Q: What does r²SCAN give for Cu6GaZn8 (R-3)?
A: The electrons per atom (filled shells, Cu 3d) is 9.8, the band centre from the Fermi level (filled shells, Cu 3d) is -3.45 eV, the electrons per atom (filled shells, Zn 3d) is 10, the band centre from the Fermi level (filled shells, Zn 3d) is -7.36 eV, the electrons per atom (filled shells, Ga 4s) is 1.5 and the band centre from the Fermi level (filled shells, Ga 4s) is -6.70 eV.

Task: estimate the r²SCAN result for BaGe2Zn6 (P4/mmm).
Answer: electrons per atom (filled shells, Ba 5p) 6.0, band centre from the Fermi level (filled shells, Ba 5p) -13.82 eV, electrons per atom (filled shells, Zn 3d) 10, band centre from the Fermi level (filled shells, Zn 3d) -7.98 eV, electrons per atom (filled shells, Ge 4s) 1.8 and band centre from the Fermi level (filled shells, Ge 4s) -8.55 eV

Task: estimate the r2SCAN+U result for cubic quadruple perovskite CaMn7O12.
Answer: electrons per atom (filled shells, Mn 3d) 4.9, band centre from the Fermi level (filled shells, Mn 3d) -4.69 eV, electrons per atom (filled shells, O 2p) 5.1 and band centre from the Fermi level (filled shells, O 2p) -4.38 eV

Q: What does r²SCAN give for Hf6Ga2B (P-62m)?
A: The electrons per atom (filled shells, B 2p) is 2.7 and the band centre from the Fermi level (filled shells, B 2p) is -2.35 eV.

Task: estimate the r2SCAN+rVV10 result for C12H10N10Zn (P-1).
Answer: electrons per atom (filled shells, H 1s) 0.7 and band centre from the valence band top (filled shells, H 1s) -6.77 eV

Task: estimate the r²SCAN result for GeLi4O6Tc (C2).
Answer: electrons per atom (filled shells, O 2p) 5.1 and band centre from the valence band top (filled shells, O 2p) -3.68 eV

Task: estimate the r²SCAN result for Cd2Tm (P6/mmm).
Answer: electrons per atom (filled shells, Tm 5d) 2.6, band centre from the Fermi level (filled shells, Tm 5d) -1.82 eV, electrons per atom (filled shells, Cd 4d) 9.9 and band centre from the Fermi level (filled shells, Cd 4d) -9.11 eV

Q: What does r²SCAN give for AuPZr3 (Cmcm)?
A: The electrons per atom (filled shells, Zr 4d) is 3.1, the band centre from the Fermi level (filled shells, Zr 4d) is -2.24 eV, the electrons per atom (filled shells, Au 5d) is 9.4, the band centre from the Fermi level (filled shells, Au 5d) is -5.38 eV, the electrons per atom (filled shells, P 3p) is 3.7 and the band centre from the Fermi level (filled shells, P 3p) is -4.07 eV.

Task: estimate the r²SCAN result for Ta3Si (P42/n).
Answer: electrons per atom (filled shells, Ta 5d) 4.1, band centre from the Fermi level (filled shells, Ta 5d) -2.24 eV, electrons per atom (filled shells, Si 3p) 3.0 and band centre from the Fermi level (filled shells, Si 3p) -3.87 eV

Task: estimate the r²SCAN result for Ba2PtGa3 (Pmm2).
Answer: electrons per atom (filled shells, Ba 5p) 5.9, band centre from the Fermi level (filled shells, Ba 5p) -13.62 eV, electrons per atom (filled shells, Pt 5d) 9.2, band centre from the Fermi level (filled shells, Pt 5d) -2.97 eV, electrons per atom (filled shells, Ga 4s) 1.3 and band centre from the Fermi level (filled shells, Ga 4s) -6.18 eV

Task: estimate the r²SCAN result for NP2V6 (C2/m).
Answer: electrons per atom (filled shells, V 3d) 3.9, band centre from the Fermi level (filled shells, V 3d) -2.27 eV, electrons per atom (filled shells, P 3p) 3.7, band centre from the Fermi level (filled shells, P 3p) -5.16 eV, electrons per atom (filled shells, N 2p) 4.1 and band centre from the Fermi level (filled shells, N 2p) -6.29 eV

Task: estimate the r²SCAN result for AgB2O16S4 (P-1).
Answer: electrons per atom (filled shells, O 2p) 4.8 and band centre from the valence band top (filled shells, O 2p) -3.38 eV

Task: estimate the r2SCAN+U result for FeLa2LiO6 (R-3).
Answer: electrons per atom (filled shells, O 2p) 4.8 and band centre from the valence band top (filled shells, O 2p) -2.00 eV

Q: What does r2SCAN+rVV10 give for Br6CaPbSr (P42nm)?
A: The electrons per atom (filled shells, Pb 6s) is 2.0, the band centre from the valence band top (filled shells, Pb 6s) is -6.11 eV, the electrons per atom (filled shells, Pb 6p) is 1.3, the electrons per atom (filled shells, Br 4p) is 5.7 and the band centre from the valence band top (filled shells, Br 4p) is -1.36 eV.

Q: What does r²SCAN give for Au4CaGaZn2 (R-3m)?
A: The electrons per atom (filled shells, Au 5d) is 9.7, the band centre from the Fermi level (filled shells, Au 5d) is -4.91 eV, the electrons per atom (filled shells, Zn 3d) is 10, the band centre from the Fermi level (filled shells, Zn 3d) is -7.65 eV, the electrons per atom (filled shells, Ga 4s) is 1.5 and the band centre from the Fermi level (filled shells, Ga 4s) is -6.72 eV.

Q: What does r²SCAN give for In3PdRh2 (P-3m1)?
A: The electrons per atom (filled shells, Rh 4d) is 8.5, the band centre from the Fermi level (filled shells, Rh 4d) is -2.40 eV, the electrons per atom (filled shells, Pd 4d) is 9.4, the band centre from the Fermi level (filled shells, Pd 4d) is -3.51 eV, the electrons per atom (filled shells, In 5s) is 0.9 and the band centre from the Fermi level (filled shells, In 5s) is -6.97 eV.